Computed values

* gaseous CoCp(PF3), name: (cyclopentadienyl)(trifluorophosphine)cobalt: ωB97M-V//ωB97X-D3(BJ) ground-state spin multiplicity 3
* gaseous MoO(CH3CH(CH3)O)Cl2: ωB97M-V//ωB97X-D3(BJ) ground-state spin multiplicity 2
* gaseous MnCpI: ωB97M-V//ωB97X-D3(BJ) ground-state spin multiplicity 6
* gaseous Re(N(CH3)2)F5: ωB97M-V//ωB97X-D3(BJ) ground-state spin multiplicity 2